DFT results

r²SCAN run on As2Ca6Ni(10-10) surface (space group P-62m), thickness t = 13.6 Å finished: ⟨d_NN⟩ = 2.959 angstrom, slab thickness d between the centres of the outermost atoms = 12.33 angstrom, closest atom–atom distance = 2.874 angstrom
HSE run on 1T-Li2NiO2(0001) surface, thickness t = 14.8 Å finished: ⟨d_NN⟩ = 1.935 angstrom, slab thickness d between the centres of the outermost atoms = 13.62 angstrom, closest atom–atom distance = 1.879 angstrom
r²SCAN run on Sc5Pd4Al (space group P4/mmm), (110) surface, 9.3 Å film finished: ⟨d_NN⟩ = 2.741 angstrom, slab thickness d between the centres of the outermost atoms = 7.196 angstrom, closest atom–atom distance = 2.638 angstrom
GGA-PBEsol run on Co5Ga6Ni, (010) slab, t_film ≈ 12 Å, surface ∥ parent {110}_cubic, outermost Co → Fe finished: ⟨d_NN⟩ = 2.446 angstrom, geometric thickness (center to center of the outermost atoms) = 10.53 angstrom, distance from a substituted site to the nearest host atom in the film = 2.419 angstrom
r²SCAN run on BaSn3 (space group P63/mmc), (0001) surface, 10.8 Å film finished: ⟨d_NN⟩ = 3.147 angstrom, slab thickness d between the centres of the outermost atoms = 8.314 angstrom, closest atom–atom distance = 2.965 angstrom
HSE run on Al4As2PSb(100) surface (space group I-42m), thickness t = 14.4 Å finished: ⟨d_NN⟩ = 2.437 angstrom, slab thickness d between the centres of the outermost atoms = 12.42 angstrom, closest atom–atom distance = 2.378 angstrom
r²SCAN run on BaIn2Ir(001) surface (space group Cmcm), thickness t = 16.1 Å finished: ⟨d_NN⟩ = 2.835 angstrom, slab thickness d between the centres of the outermost atoms = 14.95 angstrom, closest atom–atom distance = 2.682 angstrom
r²SCAN run on Sc4SbTe3 (space group I4/mmm), (100) surface, 5.8 Å film finished: ⟨d_NN⟩ = 2.892 angstrom, slab thickness d between the centres of the outermost atoms = 3.543 angstrom, closest atom–atom distance = 2.865 angstrom
r²SCAN run on Ti2VC2 (space group C2/m), (001) surface, 22.1 Å film finished: ⟨d_NN⟩ = 1.997 angstrom, slab thickness d between the centres of the outermost atoms = 20.78 angstrom, closest atom–atom distance = 1.807 angstrom
GGA-PBEsol run on RhRu5Ta6, (100) slab, thickness ≈ 12 Å, indexed as {110} in the underlying tetragonal cell, Co substituted for the outermost Ru finished: ⟨d_NN⟩ = 2.543 angstrom, geometric thickness (center to center of the outermost atoms) = 10.37 angstrom, distance from a substituted site to the nearest host atom in the film = 2.383 angstrom
r²SCAN run on CuZr8(100) surface (space group I4/mmm), thickness t = 9.5 Å finished: ⟨d_NN⟩ = 2.937 angstrom, slab thickness d between the centres of the outermost atoms = 7.664 angstrom, closest atom–atom distance = 2.654 angstrom
r²SCAN run on Li8Pb3(110) surface (space group C2/m), thickness t = 4.0 Å finished: ⟨d_NN⟩ = 2.825 angstrom, slab thickness d between the centres of the outermost atoms = 3.837 angstrom, closest atom–atom distance = 2.658 angstrom